formula	case	theory	remark	theoretical energy gap (counting any defect levels) [eV]
HfO$_2$ in the tetragonal P42/nmc structure with Ba replacing 3.12% of the cations, charge-balanced by vacancies on 1.56% of the O sites	epitaxially strained to the (111) plane of the polar phase at -2% biaxial strain, in its own lowest-energy orientation, single Hf$_{31}$BaO$_{63}$ SQS	HSE06 on r2SCAN+rVV10 geometries	not checked against measurements; the tetragonal cell is distorted, and is tetragonal only on average	5.83